{"compound": "tetragonal TiAl₃", "space_group": "I4/mmm", "system": "Ga on the Ti site", "method": "r²SCAN", "remark": "not checked against measurements", "solution energy (against bulk Ga and bulk Ti) [eV]": 2.68}
{"compound": "polar orthorhombic (Pca21) ZrO2 with N on 1.56% of the anion sites and F on 1.56% of the anion sites", "system": "stress-free, Zr32O62NF cell, single domain, axis 1 the long one and 3 along the polarization as counted from fluorite", "method": "r²SCAN+rVV10", "remark": "not checked against measurements", "elastic constant C11 [GPa]": 378, "elastic constant C22 [GPa]": 388, "elastic constant C33 [GPa]": 380, "elastic constant C23 [GPa]": 128, "elastic constant C13 [GPa]": 111, "elastic constant C12 [GPa]": 147}
{"compound": "single Cl₂ molecule on freestanding graphene with a pore formed by removing two fused rings (ten carbons) and capping each of the 8 edge atoms with one H", "system": "in its physisorption well", "method": "r²SCAN+rVV10", "remark": "the molecule can also react with the sheet", "Cl-Cl bond length in the molecule [Å]": 2.080, "largest displacement of an atom of the sheet [Å]": 0.82, "net spin moment [μB]": 0.00}
{"compound": "one H atom captured in an O vacancy in a-InGaZnO_x (In:Ga:Zn = 3:1:1)", "system": "mean over 3 sites with 2 In + 1 Ga + 1 Zn around the site", "method": "HSE", "remark": "a learned potential made the glass; not checked against measurements; in r2SCAN it would probably ionise first at some sites", "lowest single-hop barrier (charge +1, from H on metal to a hydroxyl) [eV]": 0.97, "lowest single-hop barrier (charge +1, H moves among the metals) [eV]": 1.51}
{"compound": "hydrogen-passivated Si(100)-2×1 surface with a single H on every dimer atom", "system": "surface Si atom (bonded to Si, and to 2 F and N of the adsorbate; 1.2 Å above the adsorbate-free surface's top heavy atom) beside reacted NF3 (split into FN (on Si) and 2 × F (on Si)), coverage 0.85 per nm²", "method": "r²SCAN on r²SCAN+rVV10 geometries", "remark": "other products may be lower", "Bader charge of Si (ground state) [e]": 2.26, "Bader charge of Si (with the core hole, counting its charge) [e]": 2.08}
{"compound": "amorphous SiO₂ slab with a surface OH density of 4.1 nm⁻² after a single ligand exchange between Mo(NMe2)4 and O-H* giving O-Mo(NMe2)3* and Me2NH", "system": "reaction Mo(NMe2)3* + H2 → MoH(NMe2)2* + HNMe2, 1.45 nm² cell, gas at 10 Pa", "method": "transition-state theory on rev-vdW-DF2//r²SCAN+rVV10", "remark": "not checked against measurements; a structure isn't fully relaxed; one patch of a glass that a learned potential made; the adsorbed molecule has a nearly broken bond; the slab has a lower form", "log10 of the net rate per site in s⁻¹, ignoring competing reactions (150 °C)": -9.0, "log10 of the net rate per site in s⁻¹, ignoring competing reactions (250 °C)": -6.7, "log10 of the net rate per site in s⁻¹, ignoring competing reactions (350 °C)": -5.2, "log10 of the net rate per site in s⁻¹, ignoring competing reactions (450 °C)": -4.0}
{"compound": "the aqueous cleavage of the Si-N bond of Si(NHSiH3)2(OH)-NHSiH3 (a cluster model of silicon nitride) by H2SO4", "system": "3 further explicit waters, etchant at 1 mol/L, its parts already together, associative path", "method": "ωB97M-V/SMD//B3LYP-D4", "remark": "this method missed its lab check", "Gibbs energy of the reactant complex relative to the separated reactants (25 °C) [kJ/mol]": 2.9, "Gibbs energy of the first transition state relative to the separated reactants (Si-O forms, 25 °C) [kJ/mol]": 19.1, "Gibbs energy of the first intermediate relative to the separated reactants (adduct, 25 °C) [kJ/mol]": 12.9, "Gibbs energy of the second intermediate relative to the separated reactants (adduct, 25 °C) [kJ/mol]": 12.2, "Gibbs energy of the second transition state relative to the separated reactants (H transfer, 25 °C) [kJ/mol]": 13.4, "Gibbs energy of the third intermediate relative to the separated reactants (adduct, 25 °C) [kJ/mol]": -10.8}
{"compound": "Mg–Ca pair (neutral atoms, isolated)", "system": "lowest electronic state found, relative to the separate atoms", "method": "scalar-relativistic LDA", "remark": "not checked against measurements", "interaction energy (1.5 Å apart) [eV]": 12.26, "interaction energy (1.6 Å apart) [eV]": 9.187, "interaction energy (1.8 Å apart) [eV]": 5.603, "interaction energy (2 Å apart) [eV]": 3.699, "interaction energy (2.2 Å apart) [eV]": 2.396, "interaction energy (2.4 Å apart) [eV]": 1.497}
{"compound": "isolated Cu adatom on a pseudomorphic Ag monolayer on Mo(110)", "method": "r²SCAN+rVV10", "remark": "not checked against measurements; the clean slab's structure differs between functionals; the added element's arrangement is assumed", "hopping diffusion barrier in the easiest direction [eV]": 0.284, "barrier for exchange with a surface atom [eV]": 0.855}
{"compound": "amorphous In-Zn oxide (In:Zn = 2:1)", "system": "O atom (bonded to 3 In and 1 Zn at 1.99 to 2.17 Å), defect-free, quenched sample 1", "method": "r²SCAN", "remark": "such values missed their lab check; a learned potential made the glass", "quadrupole coupling C_Q of ¹⁷O [MHz]": 1.30, "field-gradient asymmetry η": 0.75}
{"compound": "amorphous InGaZnO4 of low density (5.24 g/cm³)", "system": "nearest metal to an H on metal at an O vacancy holding two H (charge +2)", "method": "LAK ΔSCF on r²SCAN geometries", "remark": "not checked against measurements; a learned potential made the glass; some sites include a lasting rearrangement of the glass", "scatter (1σ) of the core-level Ga 2p binding-energy shift (over 6 sites where that is Ga) [eV]": 0.13}
{"compound": "the gas-phase protolysis Rh(cod)Cp + HCOOH → Rh(HCOO)(cod) + CpH", "system": "cod: 1,5-cyclooctadiene", "method": "PBE0-D3(BJ)//ωB97X-D3(BJ)", "remark": "the same calculation in ωB97M-V missed its lab check on activation energies; part of the path wasn't followed, so the barrier may be higher", "activation enthalpy at 298 K (from separated reactants, singlet path) [kJ/mol]": 91.1}
{"compound": "non-crystalline HfO₂ with 6.7 surface OH groups per square nanometer", "system": "reaction [C4H10O3P]H* + MoCl5 → [C4H10O3P]MoCl4* + HCl at a full inhibitor layer of butylphosphonic acid (bound by BuPO3H2 + OH* → PC4H10O3* + H2O; 3.3 per nm²), 1.19 nm² cell", "method": "r²SCAN+rVV10", "remark": "not checked against measurements; one patch of a glass that a learned potential made; the separated products may be too high", "reaction energy (from the separated reactants to the separated products) [eV]": 0.56}
{"compound": "host-atom diffusion in bulk Al", "method": "r²SCAN", "remark": "this method missed its lab check", "migration barrier of the Al vacancy [eV]": 0.77, "migration barrier of the Al self-interstitial [eV]": 0.14}
{"compound": "the gas-phase dissociative ionization e⁻ + ZrCl3I → ZrCl2I⁺ + Cl + 2 e⁻", "method": "CCSD(T)//ωB97X-D3(BJ)", "remark": "not checked against measurements", "thermochemical threshold energy at 0 K [eV]": 12.58}
{"compound": "*CH₃NC(CH₃)NCH₂ → *CH₃NC(CH₃)NCH + *H over Ni(111)", "method": "r²SCAN+rVV10//rev-vdW-DF2", "remark": "the same calculation in rev-vdW-DF2 missed its lab check", "activation barrier from the adsorbed reactant [eV]": 0.60, "energy of the transition state relative to the gas-phase reactant [eV]": -2.40}
{"compound": "an O vacancy near the interface of amorphous Al2O3 on amorphous InGaZnO4", "system": "2.4 Å into the amorphous InGaZnO4 from interface 1, total charge 0, reaction: the O vacancy + H2 → 2 H on its cations", "method": "r²SCAN", "remark": "one path at one site in one model; the H2 is bound to the site; may include a change elsewhere in the stack; not checked against measurements", "reverse barrier [eV]": 1.51}
{"compound": "wurtzite ZnO", "system": "S on the O site neighboring Ag on the Zn site, charge -1, atom: S with 3 Zn at 2.22 to 2.23 Å and 1 Ag at 2.45 Å, part of the defect", "method": "r²SCAN", "Bader charge of S (ground state) [e]": -0.95}
{"compound": "Ru(0001) whose terrace holds 1.0 Cl atoms per nm²", "system": "etch step *RuOCl + *Cl → RuOCl2(g) (the Ru is an adatom, and takes Cl from the terrace), 1.01 nm² cell", "method": "transition-state theory on RPBE//r²SCAN+rVV10", "remark": "not checked against measurements; a higher saddle may lie on the way; its electronic state is in doubt; the products lie above the transition state", "log10 of the rate constant of crossing the barrier in s⁻¹ (25 °C)": -7.2, "log10 of the rate constant of crossing the barrier in s⁻¹ (250 °C)": 1.7, "log10 of the rate constant of crossing the barrier in s⁻¹ (600 °C)": 6.3}
{"compound": "pristine NiAl(110)", "system": "surface Ni atom (bonded to 6 Al and 4 Ni, and to Cl of the adsorbate; 0.2 Å below the adsorbate-free surface's top heavy atom; one of 2 alike) beside reacted SnCl4 (split into Cl3Sn (on Al and Ni) and Cl (on Al and Ni)), coverage 1.08 per nm²", "method": "RPBE ΔSCF on r²SCAN+rVV10 geometries", "remark": "its lab check passed, but had no case like this; other products may be lower", "core-level Ni 2p3/2 binding energy (from the Fermi level, calibrated to one measured line) [eV]": 852.45, "core-level Ni 2p3/2 binding-energy shift (relative to the substrate's own line) [eV]": -0.43}
{"compound": "reaction Ir(C2H4)2(acac)* → Ir(CH3C(O)CC(CH3)O)(C2H4)2* + H* on Ir(111)", "system": "acac: acetylacetonate", "method": "RPBE//rev-vdW-DF2", "remark": "it probably has a faster way to split; the reactant is unbound in this method, so this means little", "activation barrier from the adsorbed reactant [eV]": 0.61}
{"compound": "4H-SiC", "space_group": "P6₃mc", "system": "interstitial F atom neighboring O on the C site, in its lowest form at each charge", "method": "DD-r²SCAN", "remark": "not checked against measurements", "transition level above valence band (+1/0) [eV]": 2.98, "pressure coefficient of the transition level's height above the valence band (+1/0) [meV/GPa]": 10, "pressure coefficient of the transition level's depth below the conduction band (+1/0) [meV/GPa]": -7}
{"compound": "orthorhombic Rh₅Si₃", "space_group": "Pbam", "system": "r2SCAN structure, axes c < a < b", "method": "PBEsol + Boltzmann transport with a constant mean free path", "remark": "the same calculation in r2SCAN missed its lab check", "ordinary weak-field Hall coefficient at 295 K (negative if electron-like) (field along a) [×10⁻¹⁰ m³/C]": 2.55, "ordinary weak-field Hall coefficient at 295 K (negative if electron-like) (field along b) [×10⁻¹⁰ m³/C]": 2.68, "ordinary weak-field Hall coefficient at 295 K (negative if electron-like) (field along c) [×10⁻¹⁰ m³/C]": -0.114, "ordinary weak-field Hall coefficient at 295 K (negative if electron-like) (averaged over directions) [×10⁻¹⁰ m³/C]": 1.71}
{"compound": "bare Pt(111)", "system": "inhibitor layer of ethanol (bound by EtOH → C2H5O* + ½ H2), 1.67 nm² cell", "method": "optB88-vdW//r²SCAN+rVV10", "remark": "r2SCAN+rVV10 missed its lab check on layers' densities and losses", "reaction energy per added molecule (from 0 to 0.6 per nm²) [eV]": -0.56, "reaction energy per added molecule (from 0.6 to 1.2 per nm²) [eV]": -0.68, "reaction energy per added molecule (from 1.2 to 1.8 per nm²) [eV]": -0.77, "reaction energy per added molecule (from 1.8 to 2.4 per nm²) [eV]": -0.39, "reaction energy per added molecule (from 2.4 to 3 per nm²) [eV]": -0.56, "reaction energy per added molecule (from 3 to 3.6 per nm²) [eV]": -0.62}
{"compound": "(Mg, Nb)-codoped GaN in the rocksalt structure (33.3% and 16.7% of cation sites, respectively)", "system": "stress-free, one quasi-random Ga24Mg16Nb8N48 cell", "method": "HSE06 on r²SCAN+rVV10 geometries", "remark": "not checked against measurements", "highest filled level relative to the wurtzite phase's (aligned at the anions) [eV]": -0.40, "lowest empty level relative to the wurtzite phase's (aligned at the anions) [eV]": -0.43}
{"compound": "*RhH(CO)₂ → *Rh(CO)₂ + *H over Rh(111)", "method": "optB88-vdW//rev-vdW-DF2", "remark": "the same calculation in rev-vdW-DF2 missed its lab check", "activation barrier from the adsorbed reactant [eV]": 0.19}
{"compound": "a-In-Zn-O (cation ratio In:Zn = 1:2)", "system": "O atom (bonded to 1 In and 3 Zn; to 1 In and 2 Zn without the defect; 3.61 Å from the defect) at an O vacancy holding two H (charge 0; as two H on metals; the missing O was bonded to 4 In; nearest metals In at 2.3 Å, In at 2.6 Å, In at 2.6 Å, In at 2.8 Å and Zn at 3.0 Å)", "method": "r²SCAN", "remark": "not checked against measurements; a learned potential made the glass; with the core hole its sign may differ", "initial-state O 1s binding-energy shift (relative to its element's mean in the defect-free film) [eV]": 0.50, "initial-state O 1s binding-energy shift (relative to the same atom without the defect) [eV]": 0.44}
{"compound": "HCN(a) → CN(a) + H(a) on IrAl(110)-Al/Ir", "method": "harmonic transition-state theory on r²SCAN+rVV10//rev-vdW-DF2", "remark": "the same calculation in rev-vdW-DF2 missed its lab check on barriers", "log10 of the forward rate constant in s⁻¹ (200 °C)": 3.4, "log10 of the forward rate constant in s⁻¹ (300 °C)": 5.2, "log10 of the forward rate constant in s⁻¹ (400 °C)": 6.5, "log10 of the backward rate constant in s⁻¹ (300 °C, per site at unit coverages)": 0.1, "log10 of the reaction probability per collision from the gas (300 °C)": 0.0}
{"compound": "*CH₃OH → *CH₃O + *H over W(110)", "method": "rev-vdW-DF2", "remark": "not checked against measurements", "reaction energy (each species adsorbed separately) [eV]": -1.48}
{"compound": "V_O + H near the interface of a-Al₂O₃ on a-InGaZn₄O₇", "system": "0.1 Å into the amorphous Al2O3 from interface 1", "method": "TASK", "remark": "one site in one model; shallow levels aren't counted; the passivant doesn't stay bonded at the defect; a nearby site is lower; a lower state of another sort isn't counted; includes a wider rearrangement of the stack", "stable charge with the Fermi level at the VBM of amorphous InGaZn4O7 [e]": 3, "stable charge with the Fermi level at the CBM of amorphous InGaZn4O7 [e]": 1}
{"compound": "Hf₀.₅Zr₀.₅O₂:Sc (6.25 cat%) in the monoclinic P21/c phase with compensating V_O on 1.56% of sites", "system": "clamped to the polar phase's (111) plane at +3% biaxial strain, in its own lowest orientation, one quasi-random Hf15Zr15Sc2O63 cell", "method": "GGA-PBEsol", "remark": "not checked against measurements", "mean static permittivity (at fixed strain)": 20.6, "static permittivity normal to the film (at fixed strain, with its long axis at about 55° to the film's normal, its twofold axis at about 55° to the film's normal and the normal within its obtuse angle)": 20.4, "mean optical permittivity": 5.21, "lowest principal static permittivity (at fixed strain)": 16.9, "middle principal static permittivity (at fixed strain)": 21.3, "highest principal static permittivity (at fixed strain)": 23.5}
{"compound": "hexagonal Ti₂AlN", "space_group": "P6₃/mmc", "system": "vacancy-mediated Ru diffusion, on Al's site, paired with a vacancy of Al", "method": "r²SCAN", "Bader charge of Ru (in the lowest state) [e]": -2.33, "magnetic moment of Ru (in the lowest state) [μB]": 0.02, "relaxation volume (in the lowest state) [Å³]": -3.1, "shortest Ru-Ti distance (in the lowest state) [Å]": 2.75, "shortest Ru-Al distance (in the lowest state) [Å]": 2.83}